gas-phase dissociation AlHMe2⁻ → AlMe2 + H⁻
functional: ωB97M-V//ωB97X-D3(BJ)
remark: not checked against measurements; the ion is at best metastable
dissociation energy at 0 K: 2.82 eV

BH2OH* → BH2* + OH* on Ru(0001)
functional: harmonic transition-state theory on RPBE//rev-vdW-DF2
log10 of the forward rate constant in s⁻¹ (200 °C): -1.5
log10 of the forward rate constant in s⁻¹ (300 °C): 1.1
log10 of the forward rate constant in s⁻¹ (400 °C): 2.9
log10 of the backward rate constant in s⁻¹ (300 °C, per site at unit coverages): 8.3
log10 of the reaction probability per collision from the gas (300 °C): -4.3